C2H7ClN4O4Te (P-1) by MACE-MPA-0+D3(BJ) (machine-learned potential) (remark: without LO-TO splitting) -> top zone-centre optical mode 3547 cm⁻¹
Rb2Li2ZrTe4 (C222) by PET-MAD-S 1.6+D3(BJ) (machine-learned potential) (remark: without LO-TO splitting) -> top zone-centre optical mode 373 cm⁻¹